Computed values

With PET-OMat-S (machine-learned potential), we obtain for ZrRh₂Ga intermetallic (I4/mmm) a lowest optical phonon at the zone centre (negative if imaginary) of 138.9 cm⁻¹.
Calculations on NbP2 (C2/m) (+1% biaxial strain in the (001) plane, other dimensions held) with DFT (r2SCAN) yield a mean distance to the nearest neighbour of 2.477 Å, a shortest distance from P to its first shell of neighbours of 2.212 Å and a longest distance from P to its first shell of neighbours of 2.934 Å.
Calculations on In3Al4SbAs6 (Cm) with DFT (r2SCAN) yield a calculated band gap of 0.82 eV.
With hybrid DFT (HSE06), we obtain for VH₄O₂BrCl (Cm) (remark: not the ground state) an energy of formation of -1.31 eV/atom.
Calculations on rhombohedral perovskite BiAlO₃ with hybrid DFT (HSE06) yield a calculated smallest direct gap of 4.217 eV.
Calculations on NaBHfO₄ (I4̄) (keeping the NaBTiO₄ lattice) with MACE-MPA-0 (machine-learned potential) (remark: without LO-TO splitting) yield a top optical phonon of 888 cm-1.
With r²SCAN+D3(BJ), we obtain for VIr₂Zn intermetallic (P4/mmm) an energy of formation of -0.46 eV/atom.
Calculations on WN (P-62m) (on the lattice of TaN) with DFT-LDA yield a density of states within about 0.2 eV of the Fermi level of 0.971 states/eV per atom.
With DFT (PBEsol), we obtain for ordered In₀.₆Al₀.₄N (I4̄m2) (remark: without LO-TO splitting) a top optical phonon of 684 cm-1.
Calculations on CuAl₃P₂Se₂ (P4̄m2) (ε_biax = +2% in the (001) plane) with r²SCAN+D3(BJ)-ATM yield a lowest optical phonon at the zone centre (negative if imaginary) of 64.95 cm⁻¹.
With DFT-LDA, we obtain for ordered SnPbSTe₀.₅Se₀.₅ (Pm) (+2.4% uniaxial strain parallel to [100]) (remark: without LO-TO splitting) a top optical phonon of 253 cm-1.
With DFT (PBEsol), we obtain for ordered In₀.₂₅Ga₀.₅Al₀.₂₅As (Pmm2) (ε_biax = +1.6% in the (001) plane) a lowest optical phonon at the zone centre (negative if imaginary) of 53.30 cm⁻¹.
With DFT (PBEsol), we obtain for chalcopyrite zinc silicon nitride (ε_biax = -1.2% in the (001) plane) a calculated band gap of 3.34 eV.
Calculations on ordered CsSn₀.₅Ge₀.₅FBr₂ (Pm) with hybrid DFT (HSE06) (remark: doubtful: the cell and its end members may not have kept one structure) yield an energy of mixing from CsSnFBr2 and CsGeFBr2 in the P21/m structure of 2.280 meV/atom.
With DFT (PBEsol), we obtain for Y2Cu3Al (Cm) a lowest optical phonon at the zone centre (negative if imaginary) of 99.40 cm⁻¹, an electron-phonon coupling constant λ of 0.535 and an electrons' mean free path at 300 K of 3.732 nm.
Calculations on ordered Na₀.₅Li₀.₅BeSb (P3̄m1) (+3.6% uniaxial strain parallel to [112̄0]) with evGW0@r²SCAN yield a calculated smallest direct gap of 1.942 eV.
Calculations on ordered LaAlSe₀.₅S₁.₅ (Pm) with DFT (PBEsol) yield a transverse speed of sound in a polycrystal of 3.010 km/s and an elastic Debye temperature of 358.1 K.
As measured, Ge0.25Si0.75 (alloy, amorphous) has a thermal conductivity of 0.76 W/(m K) (298 K, sputtered film, out-of-plane) and a thermal conductivity of 0.76 W/(m K) (298 K, cross-plane, sputtered film). Calculations on ordered Ge₀.₂₅Si₀.₇₅ (P4̄m2) (ε_biax = +0.75% in the (001) plane) with PET-OMAD-S (machine-learned potential) yield a mean lattice thermal conductivity at 300 K of 64.35 W/(m K), a lattice thermal conductivity across the c axis at 300 K of 68.28 W/(m K), a lattice thermal conductivity along the c axis at 300 K of 56.49 W/(m K) and a mean lattice thermal conductivity at 300 K with a single isotope of each element of 70.80 W/(m K).
Calculations on Co2B (I4/mcm) (+1.6% biaxial strain in the (001) plane, other dimensions held) with DFT (r2SCAN) yield a lowest optical phonon at the zone centre (negative if imaginary) of 146.7 cm⁻¹.
With HLE17, we obtain for the cadmium yttrium oxide CdY₂O₄ (Cmcm) (remark: doubtful) a hole mass (harmonic mean over directions) of 1.199 m_e.
With hybrid DFT (HSE06), we obtain for ordered Ba₁.₅Sr₀.₅AuO₂Br (Cm) (keeping the Ba₃SrAu₂O₄I₂ lattice) a calculated smallest direct gap of 3.653 eV.
With DFT (PBEsol), we obtain for BaCu₂SiS₄ (I4̄2m) (keeping the SrCu₂SiS₄ lattice) (remark: doubtful) a mean electronic relative permittivity of 7.764 and a long-wavelength refractive index (mean over directions) of 2.786.
With DFT (r2SCAN), we obtain for Be₃MgS₂Se₂ (R3m) a static permittivity of 7.9.
Calculations on Sr2CrNbO6 (C2/m) (at 6 GPa) with r²SCAN+rVV10 (remark: not the ground state) yield a largest spin moment on one atom of 2.453 μB.
As measured, LaNi2 (phase not stated) has a formation enthalpy of -59.9 kJ/mol, or -0.207 eV/atom. With RPA@PBEsol, we obtain for cubic Laves phase LaNi₂ (remark: doubtful: it includes the strain energy of another functional's geometry) an energy of formation of -0.23 eV/atom.
With PET-MAD-S 1.6 (machine-learned potential), we obtain for ordered Sr₀.₂₅Ca₀.₇₅S (Cmmm) a bulk modulus of 57 GPa.
Calculations on Y₆C₃Se₂S (C2/m) with vdW-DF3-opt1 yield a density of states within about 0.4 eV of the Fermi level of 0.146 states/eV per atom and an energy of mixing from Y2CS and Y2CSe in the R-3m structure of 5.200 meV/atom.
Calculations on ordered Na₂Se₀.₅S₀.₅ (P4/mmm) with AM05 yield a volume of 25.2 Å³/atom.
With DFT (PBEsol), we obtain for the niobium gold carbide Nb₂AuC (R3̄m) (ε_biax = +1% in the (101̄0) plane) a calculated band gap of 0.00 eV.
With TASK, we obtain for CaAlGeH (P3m1) a hole mass (harmonic mean over directions) of 0.472 m_e.
Calculations on the barium oxide Ba₂O (P4/nmm) with WC yield a calculated band gap of 0.00 eV.
With DFT (r2SCAN), we obtain for RuNi₂Cu intermetallic (P6̄m2) (-1.5% uniaxial strain parallel to [11̄00]) a mean transverse strain of 0.503 %.